ωB97X-D3(BJ) gives the gas-phase reaction MoOCl4 + Si(OCH3)(OSiH3)3 → MoO(CH3O)Cl3 + SiCl(OSiH3)3 (second reactant: a molecular model of a methoxy group; surface modeled: silica) an entropy change of the reaction at 298 K and 1 bar of 9.1 J/(mol K) and a zero-point energy correction to the reaction enthalpy of -0.2 kJ/mol.
ωB97X-D3(BJ) predicts that the metathesis reaction SiBr$_{4}$ + SiH$_{3}$N(CH$_{3}$)$_{2}$ → SiBr$_{3}$N(CH$_{3}$)$_{2}$ + SiH$_{3}$Br in the gas phase has an entropy change of the reaction at 298 K and 1 bar of 10.8 J/(mol K) and a zero-point energy correction to the reaction enthalpy of 1.3 kJ/mol.
ωB97X-D3(BJ) predicts that the metathesis reaction BCl$_{3}$ + AlI$_{3}$ → BCl$_{2}$I + AlClI$_{2}$ in the gas phase has an entropy change of the reaction at 298 K and 1 bar of 22.2 J/(mol K) and a zero-point energy correction to the reaction enthalpy of -0.8 kJ/mol.
ωB97X-D3(BJ) gives the gas-phase protolysis Pt(acac)2 + HCOOH → Pt(HCOO)(acac) + Hacac (Hacac: acetylacetone (enol), acac: acetylacetonate) an entropy change of the reaction at 298 K and 1 bar of 21.5 J/(mol K) and a zero-point energy correction to the reaction enthalpy of -0.5 kJ/mol.
ωB97X-D3(BJ) gives the metathesis reaction MoO$_{2}$F$_{2}$ + AlI$_{3}$ → MoO$_{2}$FI + AlFI$_{2}$ in the gas phase an entropy change of the reaction at 298 K and 1 bar of 19.2 J/(mol K) and a zero-point energy correction to the reaction enthalpy of 0.1 kJ/mol.
ωB97X-D3(BJ) predicts that the gas-phase ligand exchange TiBr4 + Al(N(CH3)2)3 → Ti(N(CH3)2)Br3 + Al(N(CH3)2)2Br has an entropy change of the reaction at 298 K and 1 bar of 37.6 J/(mol K) and a zero-point energy correction to the reaction enthalpy of 0.7 kJ/mol.
ωB97X-D3(BJ) gives the gas-phase protolysis Ir(EtCp)(cod) + N2H4 → Ir(NH2NH)(cod) + EtCpH (EtCpH: 1-ethylcyclopentadiene, cod: 1,5-cyclooctadiene) an entropy change of the reaction at 298 K and 1 bar of 27.8 J/(mol K) and a zero-point energy correction to the reaction enthalpy of -4.0 kJ/mol.
ωB97X-D3(BJ) gives the gas-phase reaction HfCp2Cl2 + B(OH)(OSiH3)2 → Hf(OB(OSiH3)2)Cp2Cl + HCl (second reactant: a molecular model of boron's hydroxyl; surface modeled: silica) an entropy change of the reaction at 298 K and 1 bar of -33.5 J/(mol K) and a zero-point energy correction to the reaction enthalpy of -13.1 kJ/mol.
ωB97X-D3(BJ) predicts that the gas-phase addition RuO4 + H2 → RuO2(OH)2 has an entropy change of the reaction at 298 K and 1 bar of -90.8 J/(mol K) and a zero-point energy correction to the reaction enthalpy of 31.2 kJ/mol.
ωB97X-D3(BJ) gives the gas-phase protolysis Rh(C2H4)2(acac) + HCOOH → Rh(C2H4)2(HCOO) + Hacac (Hacac: acetylacetone (enol), acac: acetylacetonate) an entropy change of the reaction at 298 K and 1 bar of 28.1 J/(mol K) and a zero-point energy correction to the reaction enthalpy of -2.2 kJ/mol.
ωB97X-D3(BJ) predicts that the gas-phase reaction MoOCl4 + Si(OSiH3)3 → MoOCl3 + SiCl(OSiH3)3 (second reactant: a molecular model of an E′ centre, which is a threefold Si with an unpaired electron; surface modeled: silica) has an entropy change of the reaction at 298 K and 1 bar of 19.6 J/(mol K) and a zero-point energy correction to the reaction enthalpy of 2.5 kJ/mol.
ωB97X-D3(BJ) gives the metathesis reaction IrF$_{6}$ + Al(CH$_{3}$)$_{2}$Cl → IrClF$_{5}$ + Al(CH$_{3}$)$_{2}$F in the gas phase an entropy change of the reaction at 298 K and 1 bar of 18.4 J/(mol K) and a zero-point energy correction to the reaction enthalpy of -1.3 kJ/mol.
ωB97X-D3(BJ) predicts that the gas-phase protolysis Ir(MeCp)(chd) + N2H4 → Ir(NH2NH)(chd) + MeCpH (MeCpH: 1-methylcyclopentadiene, chd: 1,3-cyclohexadiene) has an entropy change of the reaction at 298 K and 1 bar of 24.0 J/(mol K) and a zero-point energy correction to the reaction enthalpy of -3.5 kJ/mol.
ωB97X-D3(BJ) gives the gas-phase protolysis Zn(C2H5)2 + CH3CH(CH3)OH → Zn(CH3CH(CH3)O)(C2H5) + C2H6 an entropy change of the reaction at 298 K and 1 bar of -19.7 J/(mol K) and a zero-point energy correction to the reaction enthalpy of 0.9 kJ/mol.
ωB97X-D3(BJ) gives the gas-phase silylation reaction SiH$_{3}$I + SiH$_{4}$ → Si$_{2}$H$_{6}$ + HI an entropy change of the reaction at 298 K and 1 bar of 4.6 J/(mol K) and a zero-point energy correction to the reaction enthalpy of -6.0 kJ/mol.
ωB97X-D3(BJ) predicts that the gas-phase reaction SiCl$_{4}$ + HN(CH$_{3}$)$_{2}$ → SiCl$_{3}$N(CH$_{3}$)$_{2}$ + HCl has an entropy change of the reaction at 298 K and 1 bar of -1.4 J/(mol K) and a zero-point energy correction to the reaction enthalpy of -11.2 kJ/mol.